DFT results

bare Cu(111) versus hydroxylated monoclinic ZrO2(-111), with 4.5 bridging OH per nm², initial uptake of HfCl4 after the inhibitor (dimethylamino)trimethylsilane (100 Pa; a full layer wherever it stays), precursor at 10 Pa by transition-state theory on r2SCAN+rVV10 (no better than guessing on published processes) (remark: this method missed its lab check on sticking probabilities; first steps on ideal surfaces, not a film's selectivity; the limits are for a further step that takes 1 s or no time; this approach missed its lab check on selectivity) → lower bound on log10 of the ratio of uptake rates, Cu(111) to ZrO2, at 150 °C 8.2, maximum log10 ratio of uptake rates, Cu(111) over ZrO2, at 150 °C (upper bound) 11.2